DFT results

## HfZr2Sn3N8 (space group No. 12)
PBE results
formation energy per atom: -0.59 eV per atom